underdense amorphous InGaZnO4 of density 5.24 g/cm³, O atom (neighbours Ga at 1.92 Å (which has 3 O), Zn at 1.93 Å (3 O), Zn at 1.94 Å (4 O), Zn at 2.08 Å (4 O); 2.83 Å from the defect) at an O vacancy (charge 0; the missing O was bonded to 2 Ga and 1 Zn; nearest metals Ga at 1.5 Å, Ga at 1.6 Å, Zn at 1.9 Å, Zn at 3.1 Å and Ga at 3.7 Å) | LAK ΔSCF on r2SCAN geometries (remark: not checked against measurements; a learned potential made the glass) | O 1s core-level binding energy shift relative to the O average in the defect-free film: 0.90 eV
a-In-Zn-O (cation ratio In:Zn = 2:1), O atom (of a hydroxyl; neighbours Zn at 1.96 Å (which has 4 O), In at 2.30 Å (5 O), In at 2.49 Å (7 O); H at 0.984 Å; 0.98 Å from the defect) at interstitial H (charge -1; as a hydroxyl; nearest metals In at 2.3 Å, Zn at 2.3 Å, In at 2.4 Å, In at 2.5 Å and In at 2.9 Å) | LAK ΔSCF on r2SCAN geometries (remark: a learned potential made the glass; it may ionize in a larger cell; metals trap two of the electrons, and in HSE06 such forms are almost never as stable as charge +1; includes a lasting rearrangement of the glass; without the cell's charged background, about 0.2 eV higher per unit of positive charge) | O 1s core-level binding energy shift relative to the O average in the defect-free film: 1.19 eV
Al2O3 on Al0.25Ga0.75N(0001), O atom (bonded to 2 Al at 1.69 to 1.74 Å with an angle of 130°; 3.0 Å from the defect's centre; 1.2 Å into the amorphous Al2O3 from the interface at the N face (000-1) of Al0.25Ga0.75N) at an O vacancy (charge +2; 3.9 Å into the amorphous Al2O3 from the interface at the N face (000-1) of Al0.25Ga0.75N) in a stack | r2SCAN ΔSCF on HSE06 geometries (remark: atoms' shifts narrowly missed their lab check; one small model of the interface; the glass has partly ordered; includes a wider rearrangement of the stack; atoms move off their sites) | ΔBE (O 1s, same atom, with defect minus without): -1.30 eV
a-InGaZnO (In:Ga:Zn = 2:1:1), O atom (of a hydroxyl; neighbours Ga at 1.87 Å (which has 4 O), Ga at 1.94 Å (6 O); H at 1.007 Å; 1.01 Å from the defect) at interstitial H (charge +1; as a hydroxyl; nearest metals Ga at 2.3 Å, In at 2.4 Å, Ga at 2.5 Å, Ga at 2.8 Å and In at 3.0 Å) | LAK ΔSCF on r2SCAN geometries (remark: a learned potential made the glass; without the cell's charged background, about 0.2 eV higher per unit of positive charge) | O 1s core-level binding energy shift relative to the O average in the defect-free film: 1.74 eV
amorphous Si3N4 with 4.3 NH2 and 4.3 NH per nm², O atom (bonded to C and Al; accepting 2 H bonds from N) of intact adsorbed AlMe2(OiPr), coverage 0.86 per nm² | r2SCAN ΔSCF on r2SCAN+rVV10 geometries (remark: not checked against measurements; one small patch, and a learned potential made the glass; the surface is metastable, as it has a lower form) | shift in oxygen 1s binding energy from that of oxygen bonded to carbon and aluminum in dimethylaluminium isopropoxide vapour: -2.08 eV | initial-state part of the O 1s shift (relative to O bonded to C and Al in gaseous AlMe2(OiPr)): -1.01 eV | final-state (screening) part of the O 1s shift (relative to O bonded to C and Al in gaseous AlMe2(OiPr)): -1.07 eV
Al2O3 on In3GaZn2O8 (both amorphous), O atom (bonded to 1 Al at 1.90 Å and 2 In at 2.00 to 2.10 Å; 2.8 Å from the defect's centre; 0.6 Å into the amorphous In3GaZn2O8 from the interface) at an O vacancy with added F (charge +1; 2.6 Å into the amorphous In3GaZn2O8 from the interface) in a stack | PBEsol ΔSCF on HSE06 geometries (remark: atoms' shifts narrowly missed their lab check; one small model of the interface) | oxygen 1s binding energy minus its average over the interior of the amorphous In3GaZn2O8 lacking the defect: 0.25 eV | initial-state (IS) core-level shift ΔEIS of O 1s, with the mean binding energy inside the defect-free amorphous In3GaZn2O8 taken as zero: -0.09 eV | O 1s binding energy shift arising from final-state effects, relative to the average line inside the amorphous In3GaZn2O8 in the absence of the defect: 0.34 eV
SiO2 on the polar faces of 4H-SiC, O atom (bonded to 2 Si at 1.63 to 1.64 Å with an angle of 148°; 5.5 Å into the amorphous SiO2 from the interface at the Si face (0001) of 4H-SiC) in a stack | r2SCAN ΔSCF on HSE06 geometries (remark: atoms' shifts narrowly missed their lab check; one small model of the interface) | O 1s XPS peak shift towards higher binding energy from the average position inside the amorphous SiO2: 0.12 eV
a-InGaZnO (In:Ga:Zn = 1:1:2), O atom (of those within 4 Å) whose 1s level changes most at an O vacancy holding two H (charge 0) | LAK ΔSCF on r2SCAN geometries (remark: not checked against measurements; a learned potential made the glass; some sites include a lasting rearrangement of the glass) | mean O 1s core-level binding-energy shift over 5 sites (relative to the O mean in the defect-free film): -0.10 eV | O 1s BE shift vs. the defect-free film's O mean (lowest of 5 sites): -0.82 eV | O 1s core-level shift (CLS) from the mean O 1s BE of the defect-free film, maximum across 5 sites: 0.34 eV | 1-sigma scatter of the oxygen 1s core-electron binding energy shift (ΔCEBE) across 5 sites: 0.50 eV
a-InGaZnO (In:Ga:Zn = 1:3:6), O atom (of a hydroxyl; neighbours Ga at 1.99 Å (which has 4 O), Zn at 2.03 Å (4 O), Zn at 2.15 Å (4 O); H at 0.969 Å; 0.97 Å from the defect) at interstitial H (charge +1; as a hydroxyl; nearest metals Ga at 2.4 Å, Zn at 2.4 Å, Zn at 2.6 Å, Ga at 3.2 Å and Zn at 3.4 Å) | r2SCAN ΔSCF (remark: a learned potential made the glass; without the cell's charged background, about 0.2 eV higher per unit of positive charge) | O 1s core-level binding energy shift relative to the O average in the defect-free film: 2.03 eV
alpha-quartz germania, Ge vacancy, charge 0, atom: O with 2 O at 1.42 to 1.48 Å, part of the defect | HSE06 ΔSCF on r2SCAN geometries (remark: such values missed their lab check) | O 1s binding energy shift with respect to the pristine bulk: 3.34 eV
clean (100) surface of germanium with p(2×2) ordering of buckled dimers, O atom (bonded to Mo, and to Ge of the surface) of intact adsorbed MoO2Cl2, coverage = 0.78/nm2 | PBEsol ΔSCF on r2SCAN+rVV10 geometries (remark: not checked against measurements; less sure, as electrons probably drifted into a level that the hole pulls down) | ΔBE(O 1s) vs. O bonded to Mo in MoO2Cl2(g): -2.75 eV
wurtzite BeO (P63mc), vacancy of O, charge +2, atom: O with 4 Be at 1.55 to 1.69 Å, 2.7 Å from the defect | HSE06 ΔSCF on r2SCAN geometries (remark: such values missed their lab check) | O 1s binding energy shift with respect to the pristine bulk: 1.51 eV
monoclinic HfO2 (P21/c), interstitial Cu, charge +3, atom: O with 1 Cu at 1.83 Å and 3 Hf at 2.18 to 2.24 Å, 1.8 Å from the defect | HSE06 ΔSCF on r2SCAN geometries (remark: such values missed their lab check) | O 1s binding energy shift with respect to the corresponding site in the pristine bulk: 1.74 eV | O 1s XPS chemical shift vs. the mean of all oxygen sites in the defect-free crystal: 1.48 eV
bare Mo(110), O atom (bonded to 3 Mo of the surface) of the adsorbed product of the step OMe* → O* + CH3* (earlier: OMe is adsorbed alone), coverage 0.89 per nm² | PBEsol ΔSCF on r2SCAN+rVV10 geometries (remark: not checked against measurements; the product may have lower forms) | core-level O 1s binding-energy shift (relative to O bonded to H and C in gaseous MeOH, after adding the adsorbate-free surface's work function): -3.90 eV
clean (110) surface of InP, O atom (bonded to H and C, and to In of the surface) of intact adsorbed EtOH, coverage = 0.68/nm2 | HSE06 ΔSCF on r2SCAN+rVV10 geometries (remark: not checked against measurements) | core-level O 1s binding-energy shift (relative to O bonded to H and C in gaseous EtOH): -0.72 eV
clean W(110) surface, O atom (bonded to H and C, and to W of the surface) of intact adsorbed BuOH, coverage = 0.88/nm2 | r2SCAN ΔSCF on r2SCAN+rVV10 geometries (remark: not checked against measurements) | core-level O 1s binding-energy shift (relative to O bonded to H and C in gaseous BuOH, after adding the adsorbate-free surface's work function): -0.21 eV | initial-state part of the O 1s shift (relative to O bonded to H and C in gaseous BuOH, after adding the adsorbate-free surface's work function): 3.02 eV | final-state (screening) part of the O 1s shift (relative to O bonded to H and C in gaseous BuOH, after adding the adsorbate-free surface's work function): -3.23 eV
clean Cu(111) surface, O atom (in C3H9GeO3; bonded to C and Ge) of reacted Ge(OMe)4 (split into C3H9GeO3 (on Cu) and CH3O (on Cu)), coverage = 1.14/nm2 | PBEsol ΔSCF on r2SCAN+rVV10 geometries (remark: not checked against measurements; other products may be lower) | core-level O 1s binding-energy shift (relative to O bonded to C and Ge in gaseous Ge(OMe)4, after adding the adsorbate-free surface's work function): -1.48 eV
a-InGaZnO (In:Ga:Zn = 10:1:1), O atom (of those within 4 Å) whose 1s level changes most at interstitial H (charge -1) | LAK ΔSCF on r2SCAN geometries (remark: not checked against measurements; a learned potential made the glass; without the cell's charged background, about 0.2 eV higher per unit of positive charge; some sites include a lasting rearrangement of the glass; most sites probably have a lower form) | mean O 1s core-level binding-energy shift over 15 sites (relative to the O mean in the defect-free film): -0.13 eV | O 1s BE shift vs. the defect-free film's O mean (lowest of 15 sites): -0.87 eV | O 1s core-level shift (CLS) from the mean O 1s BE of the defect-free film, maximum across 15 sites: 0.78 eV | mean O 1s binding energy of the 6 sites bound to 3 In minus that of all O atoms in the defect-free film: -0.55 eV | chemical shift of the O 1s binding energy with respect to its average in the defect-free film, averaged over the 4 O atoms bound to 3 In and 1 Ga: 0.20 eV | mean O 1s binding energy of the 3 sites bound to 4 In minus that of all O atoms in the defect-free film: 0.22 eV
a-In-Zn-O (cation ratio In:Zn = 1:1), O atom (neighbours Zn at 1.89 Å (which has 4 O), Zn at 1.98 Å (4 O), In at 2.04 Å (6 O), In at 2.15 Å (6 O)), defect-free, melt-quenched sample 4 | HSE06 ΔSCF on r2SCAN geometries (remark: not checked against measurements; a learned potential made the glass) | O 1s core-level binding energy shift relative to the O average in the defect-free film: 0.46 eV
a-Ga-Zn-O (cation ratio Ga:Zn = 1:5), O atom (neighbours Zn at 1.89 Å (which has 3 O), Zn at 1.98 Å (4 O), Zn at 2.06 Å (4 O), Zn at 2.17 Å (3 O); 3.3 Å from the defect) at an O vacancy holding one H (charge -1; as H on metal; the missing O was bonded to 4 Zn; nearest metals Zn at 1.7 Å, Zn at 2.1 Å, Zn at 2.2 Å, Zn at 2.7 Å and Ga at 3.1 Å) | LAK ΔSCF on r2SCAN geometries (remark: not checked against measurements; a learned potential made the glass; it may ionize in a larger cell; metals trap two of the electrons, and in HSE06 such forms are almost never as stable as charge +1; without the cell's charged background, about 0.2 eV higher per unit of positive charge) | O 1s core-level binding energy shift relative to the O average in the defect-free film: -0.59 eV
amorphous In-Ga-Zn oxide (In:Ga:Zn = 5:1:3), O atom (neighbours Ga at 1.83 Å (which has 4 O), In at 2.03 Å (5 O), In at 2.15 Å (6 O)), defect-free, quenched sample 3 | HSE06 ΔSCF on r2SCAN geometries (remark: not checked against measurements; a learned potential made the glass) | O 1s core-level binding energy shift relative to the O average in the defect-free film: -0.17 eV
dehydrated amorphous SiO2 with strained, exposed Si sites and 1.4 free OH/nm², O atom (bonded to C and Al, and to Si of the surface) of intact adsorbed AlMe2(OiPr), coverage = 0.69/nm2 | r2SCAN ΔSCF on r2SCAN+rVV10 geometries (remark: not checked against measurements; one small patch, and a learned potential made the glass; the surface is metastable, as it has a lower form; at best metastable, as a reacted form is lower) | shift in oxygen 1s binding energy from that of oxygen bonded to carbon and aluminum in dimethylaluminium isopropoxide vapour: 2.05 eV | initial-state part of the O 1s shift (relative to O bonded to C and Al in gaseous AlMe2(OiPr)): 2.83 eV | final-state (screening) part of the O 1s shift (relative to O bonded to C and Al in gaseous AlMe2(OiPr)): -0.78 eV
SiO2 on Si(001) under 1.5% biaxial tension, O atom (bonded to 2 Si at 1.62 to 1.69 Å with an angle of 120°; 3.3 Å from the defect's centre; 0.5 Å into the Si from the interface) at a Si dangling bond (backed by three Si, a model of the Pb1 centre) (charge +1; 1.4 Å into the Si from the interface) in a stack | HSE06 ΔSCF (remark: atoms' shifts narrowly missed their lab check; one small model of the interface) | ΔBE (O 1s, same atom, with defect minus without): 0.55 eV
HfO2/SiO2/Si(110), O atom (bonded to 1 Si at 1.62 Å and 1 Hf at 1.95 Å with an angle of 143°; 2.0 Å into the amorphous SiO2 from the SiO2/HfO2 interface nearest the channel's upper face) in a stack | HSE06 ΔSCF (remark: atoms' shifts narrowly missed their lab check; one small model of the interface) | O 1s photoelectron peak shift in binding energy, zeroed at the mean line within the amorphous SiO2 film on the channel's upper side: -1.04 eV